{"compound": "SrNpO2(SeO3)2", "space_group": "P-1", "method": "r2SCAN+U", "mean Bader basin volume (Sr) [Å³]": 16.7, "mean Bader basin volume (Np) [Å³]": 14.6, "mean Bader basin volume (Se) [Å³]": 17.0, "mean Bader basin volume (O) [Å³]": 16.4}
{"compound": "cobalt(II) tellurite", "space_group": "Pnma, #62", "method": "r2SCAN+U", "mean Bader basin volume (Co) [Å³]": 9.6, "mean Bader basin volume (Te) [Å³]": 14.6, "mean Bader basin volume (O) [Å³]": 12.2}
{"compound": "MnPd5Pt2", "space_group": "Pbam, #55", "method": "r2SCAN", "mean Bader basin volume (Mn) [Å³]": 10.2, "mean Bader basin volume (Pd) [Å³]": 14.8, "mean Bader basin volume (Pt) [Å³]": 17.5}
{"compound": "Pd8Au3", "space_group": "C2/m, #12", "method": "r2SCAN", "mean Bader basin volume (Pd) [Å³]": 15.0, "mean Bader basin volume (Au) [Å³]": 17.2}
{"compound": "L21 Co2TaAl", "method": "r2SCAN", "mean Bader basin volume (Co) [Å³]": 15.8, "mean Bader basin volume (Ta) [Å³]": 13.8, "mean Bader basin volume (Al) [Å³]": 6.5}
{"compound": "RbKSiS3", "space_group": "C2/m, #12", "method": "r2SCAN+rVV10", "mean Bader basin volume (Rb) [Å³]": 28.5, "mean Bader basin volume (K) [Å³]": 21.5, "mean Bader basin volume (Si) [Å³]": 6.0, "mean Bader basin volume (S) [Å³]": 36.7}
{"compound": "ZrMn6GaSn5", "space_group": "P-6m2, #187", "method": "r2SCAN", "mean Bader basin volume (Zr) [Å³]": 16.9, "mean Bader basin volume (Mn) [Å³]": 13.8, "mean Bader basin volume (Ga) [Å³]": 18.7, "mean Bader basin volume (Sn) [Å³]": 23.6}
{"compound": "Li7AuN2", "space_group": "Cmmm, #65", "method": "r2SCAN", "mean Bader basin volume (Li) [Å³]": 3.6, "mean Bader basin volume (Au) [Å³]": 43.8, "mean Bader basin volume (N) [Å³]": 29.4}
{"compound": "Ba2Cu4Te4O11Cl4", "space_group": "P-1, #2", "method": "r2SCAN+U", "mean Bader basin volume (Ba) [Å³]": 23.2, "mean Bader basin volume (Cu) [Å³]": 12.8, "mean Bader basin volume (Te) [Å³]": 19.3, "mean Bader basin volume (Cl) [Å³]": 28.7, "mean Bader basin volume (O) [Å³]": 14.0}
{"compound": "SrV(PO4)2", "space_group": "C2/m, #12", "method": "r2SCAN+U", "mean Bader basin volume (Sr) [Å³]": 17.6, "mean Bader basin volume (V) [Å³]": 6.8, "mean Bader basin volume (P) [Å³]": 2.8, "mean Bader basin volume (O) [Å³]": 15.1}
{"compound": "C8H20I4N4Zn", "space_group": "P-1, #2", "method": "r2SCAN+rVV10", "mean Bader basin volume (N) [Å³]": 10.8, "mean Bader basin volume (H) [Å³]": 6.2, "mean Bader basin volume (Zn) [Å³]": 12.1, "mean Bader basin volume (C) [Å³]": 7.7, "mean Bader basin volume (I) [Å³]": 49.0}
{"compound": "Ti3MnRh2Ga3", "space_group": "P-62m, #189", "method": "r2SCAN", "mean Bader basin volume (Ti) [Å³]": 10.2, "mean Bader basin volume (Mn) [Å³]": 15.8, "mean Bader basin volume (Rh) [Å³]": 18.9, "mean Bader basin volume (Ga) [Å³]": 15.1}